DFT results

Formula; Symmetry; Theory; Surface energy γ [J m-2]
Zr4Mn3Fe3Co2 (302) surface; #38; r²SCAN; 2.20